Task: estimate the r²SCAN+rVV10 result for Nb1 Ta1 Te4 (#1).
Answer: calculated electronic band gap E$_{g}$ with SOC included 0.00 eV

Task: estimate the r²SCAN result for Sn4 Sr5 (#12).
Answer: calculated electronic band gap E$_{g}$ with SOC included 0.00 eV

Q: What does r²SCAN give for LaCm2N3 (C2/m)?
A: The calculated electronic band gap E$_{g}$ with SOC included is 0.00 eV.

Task: estimate the r²SCAN result for Cu3 Pt7 (#12).
Answer: calculated electronic band gap E$_{g}$ with SOC included 0.00 eV

Q: What does HSE give for La4Te2SeS (P2/m)?
A: The calculated electronic band gap E$_{g}$ with SOC included is 0.00 eV.

Q: What does r²SCAN give for Au2 Cu1 Zn1 (#123)?
A: The calculated electronic band gap E$_{g}$ with SOC included is 0.00 eV.

Q: What does HSE give for MgZn3W4O16 (P2)?
A: The calculated electronic band gap E$_{g}$ with SOC included is 4.48 eV.

Q: What does r²SCAN+rVV10 give for Bi1 Sb11 (#8)?
A: The calculated electronic band gap E$_{g}$ with SOC included is 0.00 eV.

Q: What does r²SCAN give for Ga1 Rh1 Ta1 (#194)?
A: The calculated electronic band gap E$_{g}$ with SOC included is 0.00 eV.

Q: What does r²SCAN give for Al1 Ir1 Si1 (#31)?
A: The calculated electronic band gap E$_{g}$ with SOC included is 0.00 eV.

Q: What does r²SCAN give for Al2 Ba3 Sn4 (#12)?
A: The calculated electronic band gap E$_{g}$ with SOC included is 0.00 eV.

Task: estimate the r²SCAN result for As4 Hf3 Ni3 Pd1 (#6).
Answer: calculated electronic band gap E$_{g}$ with SOC included 0.00 eV